Calculated properties

Formula  Space group  Case  Theory  Remark  Result  observed
chalcopyrite CuAlS2  -  -  r2SCAN  -  highest Gamma-point phonon wavenumber of the calculated cell 442.0 cm⁻¹  -
BaMgRh2N2  P4/mmm  -  HSE06  without LO-TO splitting  highest-frequency Γ mode without LO–TO splitting 864 cm⁻¹  -
LaC2  I4/mmm  on the lattice of EuC2  r2SCAN  -  lowest zone-centre optic mode frequency (negative when imaginary) 293.7 cm⁻¹  -
Li3Tl2Br5  C2/m  biaxial ε∥ = +1%, (001) plane  PBEsol  without LO-TO splitting  highest-frequency Γ mode without LO–TO splitting 338 cm⁻¹  -
Nb4GaSi  I422  -  MACE-MPA-0 (machine-learned potential)  -  lowest zone-centre optic mode frequency (negative when imaginary) 110.7 cm⁻¹  -
BeMg2O3  Imm2  -  PBEsol  -  lowest zone-centre optic mode frequency (negative when imaginary) 204.9 cm⁻¹  -
Si3Ge2Sn  I-4m2  -  PBEsol  -  K0 74 GPa  -
chalcopyrite CuInS2  I-42d  +3% biaxial strain in the (001) plane, other dimensions held  PBEsol  -  energy relative to the unstrained structure 17.44 meV per atom; mean in-plane normal stress in the tension-positive convention 4.206 GPa  -
ordered CdAs0.75P1.25  P2  -  PET-OMAD-S (machine-learned potential)  -  aggregate shear-wave velocity VS 2.161 km/s; θD^el 252.8 K  -
Ag2CdGeS4  I-42m  -  PBEsol  -  computed direct band gap 0.421 eV  Ag2CdGeS4 (orthorhombic, Pna2_1, Pna21): band gap 2.32 eV
Hf4N2AsTe  P-6m2  at the lattice parameters of Hf4C2AsTe  HSEsol  -  DOS within ~0.2 eV of EF 0.346 states/eV per atom  -
CdInNO  Pmc21  -  SevenNet-l3i5 (machine-learned potential)  -  mean atomic volume 16.7 Å^3/atom  -
Ag3PdAuSn  P1  -  r2SCAN  -  mass per unit volume 11.72 g/cm3; ⟨dNN⟩ 2.867 Å; a-axis lattice constant 4.991 Å; cell parameter along the b axis 5.029 Å; cell parameter along the c axis 5.579 Å; average distance from Ag to its 12 nearest neighbors 2.921 Å  -
CuAlF6  R-3  -  r2SCAN  -  lowest zone-centre optic mode frequency (negative when imaginary) 162.4 cm⁻¹  -
Ga3SeS  P2/m  -  PBEsol  -  θD^el 304.6 K  -
Zr3Co4Zn  R-3m  -  MACE-MPA-0 (machine-learned potential)  -  heat of formation -0.29 eV per atom  -